First-principles data

r²SCAN gives interstitial potassium in low quartz (SiO₂) (total magnetic moment 1 μB for q = 0 and 0 μB for q = -1, metastable configuration at q = -1) (remark: one charge is never the lowest (negative U); from an extrapolated curve; such values missed their lab check) an E_rel (q = -1, from the q = 0 geometry) of 1.30 eV and an electron–phonon coupling strength (Huang–Rhys factor) in charge state -1, from the geometry of charge state 0 of 39.
r²SCAN gives interstitial iridium in alpha-GaN (total spin moment of 1 μB in the +2 charge state and 0 μB in the +1 charge state) (remark: one charge is never the lowest (negative U); such values missed their lab check) an E_rel (q = +2, from the q = +1 geometry) of 0.50 eV, an electron–phonon coupling strength (Huang–Rhys factor) in charge state +2, from the geometry of charge state +1 of 12, an accepting-mode phonon energy ħΩ for charge state +2, along the +2/+1 configuration coordinate of 35 meV, an E_rel (q = +1, from the q = +2 geometry) of 0.57 eV, an electron–phonon coupling strength (Huang–Rhys factor) in charge state +1, from the geometry of charge state +2 of 12 and an accepting-mode phonon energy ħΩ for charge state +1, along the +2/+1 configuration coordinate of 41 meV.
r²SCAN gives a vacancy of O next to a vacancy of O in bixbyite In2O3 (space group Ia-3) (net spin 1 μB at charge +3 and 0 μB at charge +2, in a metastable form at charge +3) (remark: one charge is never the lowest (negative U); the pair isn't bound at some charges; such values missed their lab check) an E_rel (q = +3, from the q = +2 geometry) of 0.61 eV, an electron–phonon coupling strength (Huang–Rhys factor) in charge state +3, from the geometry of charge state +2 of 23, an accepting-mode phonon energy ħΩ for charge state +3, along the +3/+2 configuration coordinate of 20 meV, an E_rel (q = +2, from the q = +3 geometry) of 0.55 eV, an electron–phonon coupling strength (Huang–Rhys factor) in charge state +2, from the geometry of charge state +3 of 20 and an accepting-mode phonon energy ħΩ for charge state +2, along the +3/+2 configuration coordinate of 19 meV.
DD-r2SCAN predicts that a vacancy of Si next to interstitial F in zinc-blende SiGe (space group F-43m) (an ordered alloy, net spin 1 μB at charge 0 and 2 μB at charge -1) (remark: the same atoms are lower as another defect; the spin is unsure; such values missed their lab check) has an E_rel (q = 0, from the q = -1 geometry) of 0.10 eV, an electron–phonon coupling strength (Huang–Rhys factor) in charge state 0, from the geometry of charge state -1 of 7.4, an accepting-mode phonon energy ħΩ for charge state 0, along the 0/-1 configuration coordinate of 13 meV, an E_rel (q = -1, from the q = 0 geometry) of 0.12 eV, an electron–phonon coupling strength (Huang–Rhys factor) in charge state -1, from the geometry of charge state 0 of 9.1 and an accepting-mode phonon energy ħΩ for charge state -1, along the 0/-1 configuration coordinate of 13 meV.
HSE predicts that a vacancy of Ga next to interstitial H in InGaZnO4 (space group P2/m) (with its cations ordered, net spin 1 μB at charge +1 and 0 μB at charge 0) (remark: one charge is never the lowest (negative U); such values missed their lab check) has an E_rel (q = +1, from the q = 0 geometry) of 1.21 eV, an electron–phonon coupling strength (Huang–Rhys factor) in charge state +1, from the geometry of charge state 0 of 33, an accepting-mode phonon energy ħΩ for charge state +1, along the +1/0 configuration coordinate of 32 meV, an E_rel (q = 0, from the q = +1 geometry) of 1.53 eV, an electron–phonon coupling strength (Huang–Rhys factor) in charge state 0, from the geometry of charge state +1 of 41 and an accepting-mode phonon energy ħΩ for charge state 0, along the +1/0 configuration coordinate of 34 meV.
DD-r2SCAN predicts that Cd on Si's site in β-Si3N4 (space group P63/m) (net spin 1 μB at charge +1 and 2 μB at charge 0) (remark: the spin is unsure; a lower electronic state was found; from an extrapolated curve; such values missed their lab check) has an E_rel (q = +1, from the q = 0 geometry) of 1.45 eV.
r²SCAN gives interstitial rhodium in 4H-SiC (total magnetic moment 2 μB for q = +1 and 1 μB for q = 0, metastable configuration at q = +1) (remark: a lower electronic state was found; such values missed their lab check) an E_rel (q = +1, from the q = 0 geometry) of 0.37 eV, an electron–phonon coupling strength (Huang–Rhys factor) in charge state +1, from the geometry of charge state 0 of 13, an accepting-mode phonon energy ħΩ for charge state +1, along the +1/0 configuration coordinate of 23 meV, an E_rel (q = 0, from the q = +1 geometry) of 0.60 eV, an electron–phonon coupling strength (Huang–Rhys factor) in charge state 0, from the geometry of charge state +1 of 13 and an accepting-mode phonon energy ħΩ for charge state 0, along the +1/0 configuration coordinate of 41 meV.
DD-r2SCAN gives interstitial N in wurtzite ZnO (space group P63mc) (net spin 2 μB at charge +1 and 1 μB at charge 0) (remark: such values missed their lab check) an E_rel (q = +1, from the q = 0 geometry) of 1.17 eV, an electron–phonon coupling strength (Huang–Rhys factor) in charge state +1, from the geometry of charge state 0 of 30, an accepting-mode phonon energy ħΩ for charge state +1, along the +1/0 configuration coordinate of 35 meV, an accepting-mode phonon energy ħΩ for charge state 0, along the +1/0 configuration coordinate of 38 meV and a full width at half maximum of the emission band at 0 K for hole capture at charge 0 of 0.49 eV.